GeTe in R-3m, No. 166 by r2SCAN+rVV10 (remark: without LO-TO splitting) => highest optical phonon frequency at Γ 210 cm^-1; vs observed: GeTe (rhombohedral, R3m): highest zone-centre phonon = 122 cm⁻¹ (A1 mode, Raman)
Al2AsSb in C222, No. 21 by PBEsol (remark: without LO-TO splitting) => highest optical phonon frequency at Γ 360 cm^-1
Hg3GeS4 in P1 by rVV10 (remark: without LO-TO splitting) => highest optical phonon frequency at Γ 364 cm^-1
Ti2PbO5 in C2, No. 5, on the lattice of BaTi2O5 by r²SCAN (remark: without LO-TO splitting) => highest optical phonon frequency at Γ 804 cm^-1